Calculated properties

Task: estimate the r2SCAN result for the (1 0 1) surface of Ho$_{5}$S$_{7}$ (holmium sulfide) (#12).
Answer: E$_{vac}$ − E$_{F}$ 3.86 eV